ruthenium triiodide in P-31m, point defect I_Ru^0, supercell size: 24 atoms; r2SCAN+D3(BJ); density of states within about 0.4 eV of the Fermi level: 0.755 states/eV per atom; spin polarisation near the Fermi level: -43.88 %; net spin moment of the cell: 3.949 μB; largest spin moment on one atom: 0.673 μB
NaCl-type neodymium monophosphide(001), thickness t = 5.8 Å; PBEsol+D3 (remark: doubtful: the run may have ended in a false, metastable or unconverged electronic or spin state); work function: 4.0 eV
Ni5PtFe2 in Pbam; PBEsol; magnetic moment: 1.2 μB/atom
Ru3VSi2 in P4/mmm, point defect Va_Ru^0 (14-fold site), 24-site supercell, all Δμ = 0 relative to the elemental phases; r2SCAN; formation energy: 2.3 eV
Al2CoIr2MnTi2 in P-4m2, point defect Fe_Mn, on 1 of 4 sublattice sites; PBEsol; substitution energy: -0.4 eV
SnZnS2 in P63mc, sheet, 1 layer; HSE06 (remark: doubtful); electron affinity: 3.0 eV
CoPdNi2Te6 in R3, Mn substituting for Ni (next to 1 Pd and 6 Te), 1 in 6; vdW-DF2; density of states within about 0.4 eV of the Fermi level: 0.662 states/eV per atom; spin polarisation near the Fermi level: -3.94 %; net spin moment of the cell: 2.784 μB; largest spin moment on one atom: 2.859 μB
CuV2F12 in P-1; HSE06+D3(BJ); largest spin moment on one atom: 0.849 μB
A15 IrTi3 in Pm-3n, point defect Re_Ir, on 1 of 8 sublattice sites; PBEsol; density of states within about 0.4 eV of the Fermi level: 1.333 states/eV per atom
VNb2ZrN4(100) in Imm2, thickness t = 7.4 Å; r2SCAN; theoretical band gap: 0.0 eV
Ta2Se in P4/nmm, point defect Pt_Ta (13-fold site), on 1 of 16 sublattice sites; rVV10; substitution energy: -0.2 eV
La8Ge5Sb in I-4; vdW-DF2; density of states within about 0.4 eV of the Fermi level: 0.696 states/eV per atom